Computed values

crystal; case; method; remark; ⁶⁷Zn quadrupole coupling constant (C_Q) [MHz]
a-InGaZnO₄ (cooling rate 3 K/ps); "Zn atom (bonded to 4 O; 2.78 Å from the defect) at an O vacancy holding two H (charge 0; as two H on metals; the missing O was bonded to 2 In, 1 Ga and 1 Zn; nearest metals Ga at 1.7 Å, Zn at 2.0 Å, In at 2.2 Å, In at 2.6 Å and Zn at 3.3 Å)"; HSE06 on r2SCAN geometries; "such values missed their lab check; a learned potential made the glass"; -16.9